First-principles data

When the (110) surface of Ga3N2P in Cmc21 (10.2 Å film) is calculated with PBEsol+D3 (remark: doubtful: it includes the strain energy of another functional's geometry), the surface formation energy is 1.36 J/m2. When B2 PdCu in Pm-3m is calculated with SG4, the density of states within about 0.4 eV of the Fermi energy is 1.170 states/eV per atom. When Nb3AgHg in Fmm2 is calculated with DFT-PBEsol, the density of states within about 0.4 eV of the Fermi energy is 0.599 states/eV per atom, the Voigt–Reuss–Hill shear modulus is 57.26 GPa, the VRH Young's modulus is 152.9 GPa, the ΔH$_{mix}$ relative to Nb$_3$Ag$_2$ (I4/mmm) and Nb$_3$Hg$_2$ (I4/mmm) is -23.66 meV per atom, the isotropic Poisson ratio (VRH) is 0.335 and the longitudinal sound speed in the polycrystalline material is 4.590 km s⁻¹. We ran DFT-r2SCAN on Ga2Al2N3As in P1 and found that its length of lattice vector a is 3.328 Å, its cell parameter along the b axis is 5.878 Å and its c-axis lattice parameter is 11.41 Å. We ran DFT-r2SCAN on the (001) facet of orthorhombic InSnZr in Cmcm (10.4 Å thick film) and found that its ⟨d$_{NN}$⟩ is 2.965 Å, its slab thickness between the outermost nuclei is 8.683 Å and its minimum atomic pair distance r$_{min}$ is 2.913 Å. When Au12CuIn3 in Amm2 is calculated with DFT-r2SCAN, the length of lattice vector a is 4.714 Å, the cell parameter along the b axis is 11.58 Å and the c-axis lattice parameter is 10.46 Å. We ran PET-OMat-S (machine-learned potential) on substitutional Al on the Si site in cubic CSc$_3$Si in Pm$\bar{3}$m (on 1 of 7 sublattice sites) and found that its energy of substitution is 0.30 eV. When triclinic ordered Zr$_{1.75}$Ti$_{0.25}$Co in P1 (middle pair) is calculated with DFT-HSE06, the density of states within about 0.4 eV of the Fermi energy is 0.782 states/eV per atom. When a neutral Zn-site vacancy in cubic AgPd$_2$Zn in Fm$\bar{3}$m (vs. pure elements, 32 atoms/cell) is calculated with DFT-PBEsol, the ΔE$_f$ is 2.65 eV. We ran N12 on a neutral Rh-site vacancy (12-fold site) in cubic Ce$_4$Rh$_{12}$Si in Im$\bar{3}$m (34-atom supercell) and found that its density of states within about 0.4 eV of the Fermi energy is 1.286 states/eV per atom. When substitutional Cl on the Se site (next to 3 Cd and 1 Zn) in monoclinic Cd$_2$MgSe$_6$Zn$_3$ in Cm (dopant: Cl, 5.56%) is calculated with DFT-r2SCAN, the length of lattice vector a is 15.53 Å, the cell parameter along the b axis is 4.073 Å, the c-axis lattice parameter is 9.911 Å, the average distance from the impurity site to the 4 nearest atoms is 2.704 Å and the volume change per atom is -0.040 %. When the (110) facet of tetragonal SnTi$_2$V in P4/mmm (7.0 Å thick film) is calculated with DFT-HSE06, the WF is 4.61 eV. We ran MS-PBEl on the (110) facet of tetragonal ordered In$_{0.5}$Ga$_{0.5}$Sb in I$\bar{4}$2d (6.7 Å thick film) (remark: doubtful: it includes the strain energy of another functional's geometry) and found that its surface formation energy is 0.44 J/m2. When a neutral Mn vacancy (next to 4 Fe and 4 Mn) in Mn2FeSi in I4/mmm (32-atom cell, from the pure elements) is calculated with DFT-PBEsol (remark: doubtful), the ΔE$_f$ is 1.87 eV. When trigonal Al$_6$FeGe$_2$ in P31m is calculated with r2SCAN+SOC (remark: doubtful), the density of states within about 0.4 eV of the Fermi energy is 0.283 states/eV per atom. We ran r2SCAN+rVV10 on orthorhombic AsBi$_3$O$_4$Se$_3$ in Amm2 (remark: doubtful: it includes the strain energy of another functional's geometry) and found that its ΔH$_f$ is -0.87 eV/atom.